Relaxed structures from a DFT study of these cases:
- an O vacancy with added NH near the interface of amorphous HfO2 on amorphous Al2O3
- an O vacancy near the interface of amorphous HfO2 on amorphous Al2O3

They can include metastable forms and reference structures, such as a clean host or a free molecule. Learned potentials proposed many of the starting structures, and made any amorphous part.

A periodic cell (Al52HHf40NO157, charge +3, net moment 1 μB), relaxed in r2SCAN:
251
Lattice="11 0 0 0 11 0 0 0 23.3476" pbc="T T T"
Al 3.325 7.142 0.03
O 0.763 4.48 0.14
Hf 0.083 6.519 0.227
Hf 1.208 9.446 0.338
Hf 4.705 2.259 0.445
O 9.681 3.075 0.508
O 3.782 5.432 0.549
O 2.453 0.114 0.599
O 7.115 7.223 0.648
Hf 8.189 1.826 0.805
Hf 4.514 9.983 1.015
O 10.101 8.214 1.143
Hf 8.098 8.9 1.06
O 1.795 7.573 1.194
O 4.416 7.817 1.364
O 8.595 10.953 1.471
O 7.519 4.955 1.575
O 0.958 1.873 1.67
Hf 5.422 5.783 1.788
O 6.334 9.777 1.776
O 5.105 3.724 1.948
O 4.459 1.101 2.035
O 10.235 5.645 2.039
Hf 0.059 3.708 2.093
O 0.959 9.775 2.387
O 7.138 1.766 2.692
Hf 2.333 0.662 2.751
O 3.532 9.898 2.836
O 1.724 4.331 2.866
Hf 2.96 7.962 3.087
Hf 10.742 8.197 3.12
O 8.459 8.984 3.145
Hf 8.469 5.248 3.314
Hf 7.392 10.841 3.295
O 4.019 6.289 3.39
O 9.545 3.455 3.511
O 6.637 6.46 3.47
O 1.291 7.045 3.624
Hf 5.264 2.582 3.654
O 3.415 1.823 4.093
O 9.456 6.944 4.196
O 7.067 3.979 4.322
O 1.208 0.817 4.409
Hf 2.535 5.108 4.417
O 8.921 0.469 4.49
O 4.455 4.188 4.534
Hf 7.476 7.946 4.703
O 6.364 9.744 4.71
O 10.808 9.062 4.949
Hf 8.36 2.444 4.967
O 6.402 1.593 5.221
O 3.139 8.226 5.265
Hf 10.729 0.034 5.431
Hf 5.718 5.56 5.403
O 1.799 3.538 5.487
O 7.783 6.034 5.673
O 5.742 7.571 5.808
O 1.287 6.089 5.895
Hf 2.561 1.638 6.015
Hf 4.672 9.338 6.006
O 4.128 0.264 6.054
O 10.232 1.996 6.099
Hf 10.371 7.219 6.15
O 10.06 5.135 6.171
O 8.582 8.573 6.261
O 3.861 5.643 6.551
O 1.396 0.026 6.801
O 4.225 2.782 6.789
O 8.147 3.144 6.85
Hf 0.725 4.264 7.012
Hf 2.59 7.164 7.131
Hf 5.597 1.318 7.228
O 6.269 4.987 7.313
O 0.782 8.206 7.344
Hf 8.338 5.06 7.356
O 9.88 10.631 7.399
O 7.675 0.855 7.64
Hf 7.894 9.87 7.595
O 5.852 10.133 7.62
O 1.597 2.515 7.801
O 3.658 8.773 7.853
Hf 9.451 1.771 8.002
O 9.42 6.829 8.004
Hf 4.592 4.248 8.145
O 1.692 5.543 8.321
O 10.126 3.843 8.357
Hf 0.679 10.009 8.354
O 3.886 0.9 8.619
O 5.862 2.734 8.862
O 0.027 0.848 9.346
O 4.231 5.942 9.41
O 8.399 9.332 9.393
Hf 4.305 10.086 9.435
Hf 2.199 1.74 9.607
O 3.321 3.526 9.608
O 8.099 5.361 9.603
O 2.138 10.426 9.734
O 8.949 2.206 9.942
Hf 9.51 7.538 9.889
O 0.065 8.73 9.945
O 5.773 8.557 9.985
Hf 2.367 5.301 10.207
Hf 9.813 4.018 10.347
O 5.896 0.114 10.353
O 2.32 7.347 10.398
O 0.969 3.805 10.487
N 7.771 4.713 10.741
Hf 5.447 2.182 10.822
H 6.74 4.687 10.917
O 10.402 6.009 10.935
Hf 4.462 7.357 10.87
Hf 7.2 9.72 11.073
O 3.644 1.462 11.214
Hf 10.192 0.922 11.296
O 3.695 9.225 11.285
Hf 1.582 9.043 11.43
O 5.253 4.018 11.503
O 8.31 7.843 11.456
O 1.242 1.502 11.629
O 8.303 0.282 11.755
O 10.179 2.914 12.03
O 10.956 10.174 12.088
Al 0.943 3.256 12.212
O 3.382 5.848 12.179
O 5.909 6.654 12.173
O 6.463 1.94 12.633
Al 2.732 1.22 12.74
Al 10.665 6.211 12.694
Al 5.116 5.175 12.792
O 0.957 7.486 12.839
Al 7.41 7.304 12.929
O 6.864 9.12 12.988
O 0.773 4.872 13.053
O 2.103 10.422 13.214
Al 8.078 1.317 13.303
O 8.943 6.03 13.341
O 2.283 2.942 13.366
Al 2.442 6.66 13.548
O 9.86 0.851 13.599
O 4.207 0.64 13.664
O 6.532 4.52 13.883
Al 0.306 10.701 13.866
O 3.474 8.099 13.958
Al 5.627 1.514 14.153
O 8.62 2.84 14.217
Al 8.25 4.548 14.184
Al 3.578 9.982 14.256
O 4.514 5.668 14.467
O 7.029 0.457 14.555
Al 1.578 4.088 14.701
O 6.78 7.268 14.724
Al 6.818 9.694 14.664
O 0.882 1.202 14.878
Al 10.226 2.149 14.892
Al 4.869 7.462 14.97
O 2.03 5.828 15.081
O 5.144 9.413 15.218
O 10.772 9.653 15.184
O 10.845 3.845 15.29
Al 5.484 4.459 15.32
O 5.274 2.673 15.497
O 8.184 9.175 15.664
O 3.09 10.778 15.787
O 8.406 5.187 15.859
Al 8.176 7.341 15.948
Al 2.205 1.319 16.045
O 2.42 3.172 16.001
O 9.973 7.07 16.116
O 9.631 1.227 16.284
Al 10.271 5.192 16.441
Al 9.3 10.416 16.376
Al 0.06 8.453 16.469
O 4.277 7.209 16.625
Al 2.348 6.258 16.826
O 5.889 4.872 16.987
Al 4.302 10.263 17.049
O 1.629 7.916 17.135
Al 5.56 2.275 17.277
O 0.755 5.507 17.341
O 7.276 2.836 17.431
Al 7.673 4.672 17.438
O 5.389 0.59 17.522
O 7.348 7.104 17.508
Al 8.569 1.66 17.599
O 10.356 9.674 17.616
O 8.043 10.989 17.642
O 2.554 1.511 17.747
Al 2.573 3.348 17.796
Al 5.581 7.524 17.794
O 9.599 4.394 17.949
O 3.214 5.123 17.927
O 5.491 9.234 17.951
O 2.938 10.042 18.223
O 4.441 3.104 18.457
Al 4.911 4.918 18.53
Al 6.759 10.304 18.625
Al 2.097 8.627 18.701
O 1.177 3.502 18.926
Al 0.203 5.015 19.018
O 9.186 2.055 19.172
O 7.649 5.128 19.164
O 5.308 6.544 19.199
Al 10.688 10.353 19.227
Al 2.684 0.482 19.274
Al 7.994 7.005 19.307
O 0.852 0.618 19.525
O 9.71 6.938 19.519
O 7.568 8.885 19.469
Al 8.848 3.835 19.641
O 0.68 8.981 19.69
O 1.121 6.245 19.964
O 3.065 7.898 19.952
O 6.703 0.428 20.111
Al 0.983 2.279 20.194
O 2.739 1.968 20.309
O 5.362 4.409 20.313
Al 3.973 3.175 20.435
O 9.458 10.755 20.397
Al 8.28 1.252 20.542
Al 0.008 7.551 20.465
O 3.788 10.629 20.548
O 10.315 4.229 20.55
Al 2.696 6.291 20.789
O 7.867 3.025 20.904
Al 5.737 6.089 21.008
O 7.264 7.009 21.039
O 2.985 4.511 21.14
Al 7.246 8.762 21.189
Al 3.986 8.875 21.152
Al 5.293 0.286 21.278
O 5.071 2.226 21.468
O 5.66 9.376 21.575
Al 6.399 3.475 21.665
O 4.33 6.956 21.739
O 0.479 2.379 21.912
Al 9.58 10.612 22.138
O 0.116 8.078 22.183
O 8.513 0.994 22.327
Al 10.403 3.846 22.337
O 6.399 5.089 22.442
O 1.955 6.323 22.446
O 8.416 9.291 22.429
O 9.473 5.535 22.721
O 3.124 8.954 22.797
Al 2.525 4.535 22.918
O 0.123 10.936 22.897
O 5.173 0.367 23.064
Al 1.353 1.503 23.279
O 6.639 2.703 23.324
O 2.829 2.764 23.255
Al 7.807 5.728 23.309

A periodic cell (Al52HHf40NO157, charge +1, net moment 1 μB), relaxed in r2SCAN:
251
Lattice="11 0 0 0 11 0 0 0 23.3476" pbc="T T T"
Al 7.792 5.746 0.001
Al 3.319 7.168 0.046
O 0.753 4.525 0.151
Hf 0.059 6.569 0.228
Hf 1.183 9.516 0.361
O 2.414 0.182 0.539
Hf 4.694 2.3 0.457
O 9.668 3.109 0.528
O 3.763 5.458 0.553
O 7.114 7.259 0.646
Hf 8.17 1.861 0.811
Hf 4.527 10 0.985
O 10.068 8.248 1.133
Hf 8.083 8.946 1.081
O 1.7 7.615 1.249
O 4.424 7.822 1.356
O 8.583 10.989 1.445
O 7.512 4.986 1.608
O 0.975 1.948 1.676
Hf 5.408 5.815 1.831
O 6.321 9.809 1.81
O 4.428 1.128 2.012
O 5.087 3.752 1.967
O 10.249 5.703 2.044
Hf 0.086 3.782 2.138
O 0.871 9.879 2.366
O 7.09 1.774 2.641
Hf 2.339 0.712 2.735
O 3.435 9.925 2.665
O 1.687 4.395 3.025
Hf 2.974 7.984 3.118
Hf 10.764 8.223 3.1
O 8.486 9.036 3.149
Hf 7.391 10.881 3.35
Hf 8.474 5.287 3.365
O 4.003 6.281 3.382
O 9.564 3.498 3.525
O 6.635 6.496 3.481
Hf 5.295 2.613 3.68
O 1.288 7.093 3.801
O 3.469 1.811 4.108
O 9.504 6.983 4.185
O 7.09 3.975 4.321
O 1.261 0.831 4.426
O 8.981 0.518 4.452
O 4.504 4.224 4.584
Hf 2.603 5.144 4.573
Hf 7.56 7.978 4.734
O 6.398 9.754 4.739
O 10.864 9.084 4.947
Hf 8.413 2.474 5.006
O 3.303 8.478 5.007
O 6.473 1.566 5.172
Hf 10.771 0.046 5.437
Hf 5.804 5.592 5.434
O 1.909 3.518 5.566
O 7.867 6.022 5.604
O 5.859 7.579 5.889
Hf 2.627 1.567 6.039
O 4.198 0.224 6.081
O 10.304 1.998 6.114
O 10.225 5.122 6.131
Hf 10.683 7.186 6.08
Hf 4.709 9.27 6.079
O 1.489 6.062 6.18
O 8.625 8.647 6.24
O 3.983 5.718 6.627
O 4.301 2.728 6.753
O 1.426 10.959 6.802
O 8.25 3.192 6.854
Hf 0.815 4.173 7.113
Hf 5.656 1.268 7.243
O 6.399 4.933 7.269
Hf 8.504 5.132 7.363
O 1.025 8.187 7.396
O 9.927 10.64 7.406
O 7.747 0.873 7.535
Hf 7.946 9.88 7.589
O 5.917 10.162 7.709
O 1.638 2.388 7.816
Hf 2.657 6.959 7.776
O 9.675 6.956 7.832
O 3.796 8.684 7.936
Hf 9.495 1.803 8.015
Hf 4.711 4.216 8.056
O 10.186 3.832 8.416
Hf 0.656 9.951 8.351
O 2.027 5.106 8.47
O 3.921 0.859 8.627
O 5.973 2.678 8.852
O 0.014 0.856 9.376
O 8.325 5.525 9.407
O 4.521 5.787 9.439
O 8.431 9.306 9.385
Hf 4.305 10.099 9.486
O 3.611 3.264 9.554
Hf 2.151 1.689 9.657
O 2.098 10.407 9.722
Hf 9.394 7.351 9.834
O 8.874 2.187 9.932
O 0.069 8.596 9.928
O 2.496 7.111 9.971
O 5.804 8.611 10.021
O 5.85 0.145 10.443
Hf 9.476 4.093 10.384
Hf 2.804 4.954 10.442
O 1.309 3.632 10.545
Hf 5.275 2.221 10.751
Hf 4.535 7.339 10.793
O 10.376 5.947 10.979
Hf 7.237 9.751 11.059
O 3.561 1.309 11.226
Hf 10.153 0.972 11.284
O 3.575 9.085 11.251
O 8.264 7.861 11.427
Hf 1.457 9.012 11.387
H 7.029 4.572 11.53
O 1.167 1.431 11.725
O 4.67 4.006 11.661
O 8.261 0.339 11.764
N 7.958 4.367 11.897
O 10.194 2.946 11.965
O 10.909 10.153 12.073
Al 0.916 3.241 12.219
O 3.35 6.072 12.212
O 5.906 6.621 12.178
O 6.36 2.05 12.585
Al 10.642 6.222 12.702
Al 2.665 1.195 12.773
O 0.961 7.491 12.78
Al 5.023 5.226 12.869
Al 7.393 7.358 12.921
O 6.837 9.155 12.978
O 0.737 4.865 13.071
Al 8.006 1.383 13.266
O 2.051 10.422 13.251
O 2.244 2.937 13.395
O 8.941 6.246 13.445
O 9.818 0.881 13.584
Al 2.426 6.759 13.61
O 4.154 0.667 13.693
Al 8.117 4.557 13.896
Al 0.262 10.728 13.855
O 6.352 4.522 13.959
Al 5.556 1.598 14.122
O 3.416 8.18 14.068
O 8.556 2.865 14.207
Al 3.521 10.028 14.301
O 6.953 0.519 14.506
O 4.385 5.738 14.519
Al 6.772 9.75 14.648
Al 1.513 4.12 14.69
O 6.683 7.308 14.714
O 0.826 1.223 14.9
Al 10.157 2.178 14.875
Al 4.827 7.526 15.02
O 1.926 5.886 15.095
O 10.728 9.671 15.177
O 10.801 3.849 15.297
O 5.115 9.486 15.268
Al 5.334 4.489 15.371
O 5.164 2.691 15.528
O 8.138 9.193 15.629
O 8.331 5.215 15.777
O 3.043 10.829 15.824
Al 8.127 7.303 15.882
O 2.368 3.232 16.013
Al 2.153 1.37 16.052
O 9.922 7.094 16.138
O 9.564 1.244 16.263
Al 10.185 5.203 16.398
Al 9.243 10.433 16.352
Al 10.996 8.478 16.475
O 4.238 7.27 16.667
Al 2.247 6.282 16.843
O 5.816 4.905 17.005
Al 4.272 10.292 17.059
O 1.567 7.948 17.152
Al 5.491 2.304 17.292
O 0.667 5.53 17.343
O 7.208 2.858 17.419
Al 7.621 4.695 17.375
O 7.309 7.142 17.483
O 7.978 0.011 17.615
O 5.329 0.626 17.572
Al 8.504 1.683 17.573
O 10.301 9.717 17.611
O 2.491 1.562 17.759
Al 2.506 3.397 17.809
Al 5.556 7.564 17.807
O 9.521 4.395 17.909
O 3.153 5.17 17.935
O 5.446 9.27 17.994
O 2.896 10.08 18.238
O 4.38 3.152 18.476
Al 4.858 4.965 18.546
Al 6.726 10.33 18.634
Al 2.054 8.665 18.706
O 1.114 3.552 18.939
Al 0.119 5.069 19.023
O 9.137 2.067 19.145
O 7.595 5.156 19.12
O 5.266 6.587 19.21
Al 10.64 10.393 19.222
Al 2.642 0.522 19.281
Al 7.968 7.021 19.276
O 0.808 0.653 19.536
O 9.693 6.913 19.489
O 7.561 8.914 19.46
Al 8.783 3.854 19.603
O 0.622 9.008 19.676
O 1.082 6.269 19.978
O 3.012 7.941 19.969
O 6.67 0.447 20.114
Al 0.936 2.321 20.197
O 2.692 2.009 20.315
O 5.316 4.454 20.326
Al 3.929 3.214 20.443
O 9.416 10.786 20.397
Al 8.242 1.283 20.532
O 10.239 4.247 20.545
Al 10.963 7.575 20.459
O 3.747 10.667 20.564
Al 2.658 6.332 20.802
O 7.795 3.045 20.853
Al 5.717 6.127 21.013
O 7.244 7.04 21.008
O 2.941 4.553 21.142
Al 7.221 8.789 21.182
Al 3.95 8.908 21.163
Al 5.261 0.326 21.277
O 5.037 2.26 21.456
O 5.629 9.4 21.567
Al 6.363 3.512 21.663
O 4.306 6.988 21.738
O 0.452 2.431 21.918
Al 9.533 10.652 22.145
O 0.066 8.102 22.165
O 8.487 1.051 22.311
Al 10.367 3.888 22.356
O 6.4 5.128 22.434
O 8.371 9.333 22.429
O 1.94 6.38 22.465
O 9.448 5.557 22.729
O 3.102 8.971 22.819
Al 2.507 4.578 22.926
O 0.079 10.969 22.889
O 5.182 0.411 23.055
O 2.822 2.814 23.247
Al 1.337 1.566 23.279
O 6.62 2.748 23.312

A periodic cell (Al52HHf40NO157, charge +1, net moment 1 μB), relaxed in r2SCAN:
251
Lattice="11 0 0 0 11 0 0 0 23.3476" pbc="T T T"
Al 7.782 5.74 0.009
Al 3.301 7.169 0.043
O 0.743 4.52 0.158
Hf 0.048 6.562 0.258
Hf 1.185 9.505 0.343
O 2.414 0.174 0.547
Hf 4.687 2.296 0.453
O 9.659 3.097 0.521
O 3.752 5.46 0.55
O 7.098 7.254 0.657
Hf 8.163 1.852 0.813
Hf 4.502 9.998 0.993
Hf 8.053 8.945 1.076
O 1.728 7.616 1.206
O 10.04 8.239 1.152
O 4.409 7.836 1.352
O 8.579 10.988 1.472
O 7.481 4.984 1.615
O 0.965 1.942 1.677
Hf 5.373 5.827 1.843
O 6.307 9.823 1.802
O 4.413 1.138 2.021
O 5.065 3.756 1.963
O 10.189 5.658 2.034
Hf 0.049 3.77 2.142
O 0.869 9.883 2.356
O 7.069 1.779 2.648
Hf 2.327 0.722 2.744
O 3.43 9.936 2.697
O 1.652 4.419 3.001
Hf 2.898 8.005 3.113
Hf 10.665 8.342 3.136
O 8.443 9.045 3.164
Hf 8.445 5.29 3.361
O 3.921 6.297 3.351
Hf 7.368 10.889 3.356
O 9.53 3.493 3.538
O 6.587 6.479 3.503
Hf 5.274 2.624 3.669
O 1.174 7.183 3.739
O 3.447 1.839 4.114
O 9.437 6.999 4.188
O 7.061 3.985 4.345
O 1.234 0.851 4.428
O 8.936 0.544 4.493
Hf 2.59 5.133 4.547
O 4.492 4.242 4.577
Hf 7.481 7.967 4.742
O 6.325 9.752 4.708
Hf 8.368 2.503 5.032
O 3.219 8.452 5.04
O 10.778 9.154 4.988
O 6.431 1.58 5.194
Hf 10.74 0.112 5.473
O 1.858 3.52 5.53
Hf 5.768 5.572 5.522
O 7.796 6.043 5.672
O 5.757 7.573 5.876
Hf 4.653 9.303 6.041
O 4.163 0.267 6.079
Hf 2.595 1.616 6.052
O 10.132 5.139 6.112
O 1.432 6.086 6.07
Hf 10.609 7.217 6.073
O 10.273 2.068 6.15
O 8.541 8.671 6.237
O 3.884 5.655 6.641
O 1.395 0.032 6.822
O 4.277 2.796 6.813
O 8.151 3.204 6.883
Hf 0.697 4.19 7.027
Hf 5.617 1.296 7.24
O 0.968 8.226 7.348
O 6.336 5.018 7.417
Hf 8.457 5.14 7.436
O 9.885 10.669 7.423
O 7.687 0.892 7.607
Hf 7.907 9.895 7.61
Hf 2.625 6.992 7.658
O 5.865 10.172 7.686
O 1.627 2.479 7.821
O 9.612 6.982 7.824
O 3.731 8.721 7.901
Hf 9.438 1.823 8.058
Hf 4.666 4.208 8.207
O 10.123 3.829 8.375
Hf 0.639 9.974 8.364
O 1.544 5.405 8.461
O 3.872 0.889 8.622
O 5.874 2.681 8.913
O 4.131 5.962 9.286
O 0.019 0.873 9.371
O 8.4 9.291 9.384
O 8.42 5.498 9.484
Hf 4.31 10.091 9.451
Hf 2.181 1.716 9.628
O 3.299 3.536 9.638
O 2.118 10.411 9.726
Hf 9.411 7.364 9.841
O 0.019 8.687 9.918
O 8.901 2.226 9.98
O 5.779 8.554 9.99
O 2.312 7.325 10.115
Hf 2.309 5.214 10.309
O 5.88 0.096 10.407
Hf 9.675 4.089 10.427
O 0.913 3.767 10.534
Hf 4.475 7.328 10.8
Hf 5.467 2.178 10.876
O 10.493 6.049 10.997
Hf 7.232 9.707 11.067
O 3.655 1.443 11.217
Hf 10.187 0.921 11.299
O 3.638 9.123 11.262
O 8.262 7.837 11.419
Hf 1.511 8.992 11.362
O 5.196 4.012 11.529
O 1.258 1.469 11.641
H 7.233 4.405 11.614
O 8.3 0.283 11.769
N 8.19 4.383 11.982
O 10.188 2.81 12.092
O 3.349 5.919 12.134
O 10.959 10.154 12.094
Al 0.902 3.219 12.241
O 5.892 6.674 12.176
Al 2.731 1.211 12.74
O 6.472 1.951 12.676
Al 10.673 6.273 12.747
Al 5.128 5.191 12.796
O 1.038 7.485 12.816
Al 7.415 7.345 12.929
O 6.873 9.142 12.997
O 0.718 4.855 13.082
O 2.107 10.435 13.226
Al 8.085 1.303 13.336
O 2.278 2.952 13.366
O 8.98 6.314 13.499
Al 2.509 6.688 13.588
O 4.214 0.652 13.671
O 9.831 0.786 13.661
Al 8.2 4.521 13.945
Al 0.315 10.69 13.873
O 6.431 4.534 13.963
O 3.482 8.143 14.004
Al 5.628 1.522 14.188
O 8.585 2.809 14.289
Al 3.566 10.009 14.27
O 4.414 5.699 14.44
O 7.016 0.451 14.589
Al 1.544 4.104 14.694
O 6.709 7.301 14.725
Al 6.815 9.683 14.682
O 0.877 1.216 14.876
Al 10.2 2.139 14.902
Al 4.863 7.494 14.985
O 1.978 5.856 15.091
O 10.8 9.639 15.201
O 10.841 3.822 15.312
Al 5.37 4.471 15.341
O 5.136 9.456 15.264
O 5.214 2.668 15.528
O 8.2 9.147 15.645
O 8.382 5.192 15.785
O 3.083 10.815 15.799
Al 8.183 7.265 15.871
Al 2.192 1.351 16.042
O 2.414 3.209 16.003
O 9.973 7.058 16.157
O 9.652 1.215 16.317
Al 10.233 5.18 16.413
Al 9.287 10.408 16.366
Al 0.036 8.446 16.493
O 4.268 7.216 16.63
Al 2.299 6.261 16.84
O 5.842 4.88 16.986
Al 4.293 10.271 17.046
O 1.609 7.918 17.161
Al 5.532 2.288 17.297
O 0.721 5.497 17.344
O 7.249 2.842 17.426
Al 7.648 4.685 17.376
O 7.341 7.106 17.47
O 5.36 0.604 17.562
Al 8.546 1.665 17.584
O 10.33 9.678 17.629
O 8.007 10.995 17.614
O 2.515 1.542 17.751
Al 2.534 3.377 17.805
Al 5.584 7.534 17.778
O 9.56 4.392 17.927
O 3.187 5.144 17.94
O 5.467 9.241 17.965
O 2.915 10.063 18.223
O 4.413 3.126 18.474
Al 4.892 4.942 18.54
Al 6.733 10.322 18.617
Al 2.075 8.65 18.711
O 1.141 3.526 18.942
Al 0.154 5.042 19.022
O 7.612 5.138 19.121
O 9.159 2.058 19.162
O 5.294 6.571 19.193
Al 10.661 10.37 19.234
Al 2.661 0.505 19.273
Al 7.976 7.012 19.275
O 0.827 0.634 19.535
O 9.696 6.931 19.507
O 7.561 8.905 19.451
Al 8.804 3.846 19.613
O 0.653 8.996 19.699
O 1.094 6.261 19.97
O 3.039 7.92 19.96
O 6.681 0.438 20.108
Al 0.955 2.299 20.201
O 2.711 1.99 20.314
O 5.327 4.444 20.323
Al 3.942 3.202 20.441
O 9.429 10.772 20.402
Al 8.25 1.273 20.536
O 10.259 4.249 20.549
Al 10.976 7.563 20.473
O 3.765 10.651 20.548
Al 2.669 6.317 20.798
O 7.814 3.038 20.867
Al 5.723 6.119 21.009
O 7.247 7.034 21.006
O 2.951 4.539 21.142
Al 7.228 8.782 21.172
Al 3.965 8.894 21.157
Al 5.271 0.314 21.276
O 5.049 2.251 21.456
O 5.64 9.395 21.567
Al 6.374 3.505 21.664
O 4.311 6.979 21.738
O 0.456 2.423 21.918
Al 9.536 10.638 22.148
O 0.065 8.1 22.184
O 8.478 1.029 22.32
Al 10.369 3.887 22.355
O 6.404 5.121 22.429
O 8.368 9.323 22.433
O 1.93 6.364 22.451
O 9.441 5.557 22.734
O 3.101 8.976 22.798
Al 2.498 4.575 22.924
O 0.078 10.967 22.893
O 5.167 0.403 23.057
O 2.816 2.81 23.248
Al 1.335 1.56 23.284
O 6.616 2.743 23.318
